InGaZnO4 (amorphous), Zn atom (bonded to 3 O and 1 H; to 4 O without the defect; 1.77 Å from the defect) at an O vacancy holding one H (charge +1; as H on metal; the missing O was bonded to 2 Ga and 1 Zn; nearest metals Ga at 1.8 Å, Zn at 2.0 Å, Ga at 2.8 Å, In at 2.9 Å and In at 3.4 Å); HSE06 on r2SCAN geometries (remark: such values missed their lab check; a learned potential made the glass; includes a lasting rearrangement of the glass); ⁶⁷Zn C_Q: -30.9 MHz